{"compound": "intermetallic Zr3Ir2Au4", "space_group": "C2/m", "method": "r²SCAN", "density [g/cm³]": 14.69, "cohesive energy [eV/atom]": 5.71, "states at Fermi level [per eV per atom]": 0.311}